Calculated properties

luzonite-type In0.25Ga0.75P, (1 0 0) slab, terminated by a half layer of Ga, with 2 P beneath by r²SCAN -> depth of empty surface states below the conduction band minimum 0.23 eV, direction-averaged surface stress (tensile positive) -0.2 N/m
ordered Sn0.5Si0.5F3 (Fm-3m), (1 1 1) slab, terminated by a half layer of Sn, with 3 F beneath by r²SCAN -> depth of empty surface states below the conduction band minimum 0.26 eV, direction-averaged surface stress (tensile positive) 0.8 N/m
ZnSnSb2 (I-42d), (101) surface, ending in half a plane of Sb over Zn by r2SCAN+rVV10 -> depth of empty surface states below the conduction band minimum 0.14 eV, direction-averaged surface stress (tensile positive) 1.2 N/m
NaFeF3 (Cmcm), (1 3 0) slab, NaF-terminated, with 2 F beneath by r2SCAN+U -> depth of empty surface states below the conduction band minimum 0.34 eV, direction-averaged surface stress (tensile positive) 1.0 N/m